First-principles data

At the DFT-r2SCAN level, Ho3Ga2 [I4/mcm, tetragonal] shows a shortest Ga–Ga distance of 2.76 Å and a nearest-neighbour Ho–Ga distance of 2.88 Å.
At the DFT-r2SCAN level, IrB3 [P-6m2] shows an average Bader charge of Ir of -0.13 e and an average Bader charge of B of 0.04 e.
At the DFT-r2SCAN level, WFePd4 [P4/mmm, tetragonal] shows a N(EF) with SOC of 0.59 per eV per atom.
At the DFT-r2SCAN level, La3Mg2Zn [Cmmm, orthorhombic] shows a maximum ρλ over the transport axes of 21.7 ×10⁻¹⁶ Ω m².
According to r2SCAN+rVV10 shifted to the HSE06 gap, K3Sc3HfSe8 [R-3m, rhombohedral] has a computed absorption threshold measured from the band-gap energy of 0.77 eV, a threshold energy for direct absorption of 10 per micrometer of 2.84 eV, an absorption coefficient at 589 nm from direct transitions of 0.12 per μm and a η_max of an ideal 0.5 μm thick solar cell (direct transitions only) of 11.4 %.
At the r2SCAN+rVV10 level, Na2Ag2PaTe4 [C2/m, monoclinic] shows a 4d-projected electron count per Ag site in the occupied bands of 9.9, a centroid of the occupied Ag 4d PDOS (E_VBM = 0) of -4.61 eV, a 6d-projected electron count per Pa site in the occupied bands of 2.6, a 5f-projected electron count per Pa site in the occupied bands of 1.9, a centroid of the occupied Pa 5f PDOS (E_VBM = 0) of -0.69 eV and a 5s-projected electron count per Te site in the occupied bands of 1.7.
According to DFT-r2SCAN, Ti3AuZn2 [P4/mmm, tetragonal] has a plasma frequency of 4.47 eV, an RMS Fermi velocity of 4.87 ×10⁵ m/s, a ρ·λ of 12.6 ×10⁻¹⁶ Ω m², an ωp,min of 2.89 eV, a maximum plasma frequency of 5.07 eV and a ρλ product along the best axis of 9.87 ×10⁻¹⁶ Ω m².
According to DFT-r2SCAN, Sc5Pd2As [I4/mcm, tetragonal] has an energy width ΔE of the hyperbolic window of 0.00 eV and a mean ε2 over 800–2500 nm (interband only, no Drude term) of 41.
According to r2SCAN shifted to the HSE06 gap, NaBa4B10O18BrF2 [P2_1/c, monoclinic] has a refractive index extrapolated to infinite wavelength of 1.66, an electronic dielectric constant of 2.76, a n(589 nm) of 1.68, a Δn (long-wavelength limit) of 0.012, a birefringence at 589 nm of 0.012 and an Abbe number of 67.
According to DFT-HSE06, SrCuAs2O7 [P2_1/c, monoclinic] has a largest sphere-integrated Cu moment magnitude of 0.77 μ_B.
According to DFT-r2SCAN, SrAl3 [Pmmn] has a shortest Al–Al distance of 2.73 Å and a nearest-neighbour Sr–Al distance of 3.33 Å.
According to DFT-r2SCAN, Pt6Cu2B [Fm-3m, cubic] has a shear modulus G of 42.5 GPa, a modulus of elasticity of 120 GPa, a Poisson coefficient of 0.41, a ρ of 17.2 g/cm3, a bulk modulus of elasticity of 228 GPa and an A^U of 0.34.